First-principles data

H-terminated Si(110) (apart from the reaction site), gain peak (mostly the antisymmetric deformation of CH3 bonded to Si) in the infrared difference spectrum (after less before, reacting groups only, field normal to the surface, 20 cm-1 line width) of the step SiH3CH3(g) → SiH3* + CH3* (at two bonded surface atoms (bare Si and bare Si)), cell area 1.3 nm² by r2SCAN+rVV10 (remark: not checked against measurements; the product may have lower forms) → infrared intensity gained (per cell, as that of one line of the same height) 1.1 km/mol
Ge(001)-(2×1):H surface, gain peak (mostly the Ge-H stretch of GeH bonded to two Ge) in the infrared difference spectrum (after less before, reacting groups only, field normal to the surface, 20 cm-1 line width) of the step H* + H* → H2(g) (with both atoms from the first of two neighbouring top atoms that aren't dimerised (GeH-H and GeH-H); each site atom also has an outer H), cell area 2.6 nm² by r2SCAN+rVV10 (remark: not checked against measurements; the product may have lower forms) → infrared intensity gained (per cell, as that of one line of the same height) 9.8 km/mol
Ru(0001) with 0.25 ML of O in hcp hollows, (2×2), gain peak (mostly the C-H stretch of CH3 bonded to Al and Ru) in the infrared difference spectrum (after less before, reacting groups only, field normal to the surface, 20 cm-1 line width) of the step AlMe3 → AlMe2* + Me*, cell area 1.0 nm² by r2SCAN+rVV10 (remark: not checked against measurements; the product may have lower forms) → infrared intensity gained (per cell, as that of one line of the same height) 1.1 km/mol
bare InAs(110), gain peak (mostly the symmetric C-H stretch of CH3 bonded to Si) in the infrared difference spectrum (after less before, reacting groups only, field normal to the surface, 20 cm-1 line width) of the step SiMe3(NMe2) → SiMe3* + NMe2*, cell area 1.6 nm² by r2SCAN+rVV10 (remark: not checked against measurements; the product may have lower forms) → infrared intensity gained (per cell, as that of one line of the same height) 3.0 km/mol
amorphous SiO2 with 4.1 OH per nm², gain peak (mostly the antisymmetric Si-O stretch of O bonded to two Si) in the infrared difference spectrum (after less before, reacting groups only, field normal to the surface, 20 cm-1 line width) of the step O-H* + SiH3(NiPr2) → O-SiH3* + HNiPr2, 1.5 nm² cell by r2SCAN+rVV10 (remark: not checked against measurements; one small patch, and a learned potential made the glass; the product may have lower forms) → infrared intensity gained (per cell, as that of one line of the same height) 120 km/mol
bare (110)-oriented W, gain peak (mostly the antisymmetric deformation of CH3 bonded to N) in the infrared difference spectrum (after less before, reacting groups only, field normal to the surface, 20 cm-1 line width) of the step SiMe3(NMe2) → SiMe3* + NMe2*, cell area 1.1 nm² by r2SCAN+rVV10 (remark: not checked against measurements; the product may have lower forms) → infrared intensity gained (per cell, as that of one line of the same height) 7.0 km/mol
β-Si3N4(0001) with NH2 and NH coverages of 6.0 and 6.0 nm⁻², gain peak (mostly the bend of NH bonded to two Si) in the infrared difference spectrum (after less before, reacting groups only, field normal to the surface, 20 cm-1 line width) of the step N-H* + N-Hf(NH2)3* → (N)2Hf(NH2)2* + NH3 (earlier: HfCl4 binds at N-H and loses Cl as HCl, then NH3 replaces the grafted group's Cl with NH2, releasing HCl (three times)), cell area 1.5 nm² by r2SCAN+rVV10 (remark: not checked against measurements; the product may have lower forms) → infrared intensity gained (per cell, as that of one line of the same height) 11 km/mol
bare Cu(111), gain peak (mostly the C-O stretch of CO bonded to Mo; the 2nd highest in wavenumber of 3 such) in the infrared difference spectrum (after less before, reacting groups only, field normal to the surface, 20 cm-1 line width) of the step Mo(CO)6 → Mo(CO)5* + CO*, 0.9 nm² cell by r2SCAN+rVV10 (remark: not checked against measurements; the product may have lower forms) → infrared intensity gained (per cell, as that of one line of the same height) 4.3 km/mol